SevenNet-0+D3(BJ) (machine-learned potential) gives ZnHgS<sub>2</sub> in Pna2<sub>1</sub>, #33 an enthalpy of formation of -0.52 eV atom⁻¹.
MACE-MPA-0 (machine-learned potential) gives KRbSnI6 in Pc an enthalpy of formation of -1.03 eV atom⁻¹.
PBEsol+D3(BJ) predicts that InGaSbAlAs<sub>4</sub> in I-4, #82 (remark: doubtful: it includes the strain energy of another functional's geometry) has an enthalpy of formation of 0.03 eV atom⁻¹.
r²SCAN+SOC predicts that MoWC in P-3m1, #164 has an enthalpy of formation of -0.03 eV atom⁻¹.
SCAN+rVV10 gives SnGe<sub>2</sub>SiTe<sub>5</sub>S<sub>3</sub> in P1, #1 (remark: doubtful: it includes the strain energy of another functional's geometry) an enthalpy of formation of -0.18 eV atom⁻¹.
HSE predicts that GaZnMg in P-6m2, #187 (remark: doubtful: it includes the strain energy of another functional's geometry) has an enthalpy of formation of -0.09 eV atom⁻¹.
LDA+SOC gives SnRa<sub>2</sub> in Fm-3m, #225 (remark: doubtful: it includes the strain energy of another functional's geometry) an enthalpy of formation of -0.43 eV atom⁻¹.
r²SCAN gives TiCu3O4 in Cm an enthalpy of formation of -1.52 eV atom⁻¹.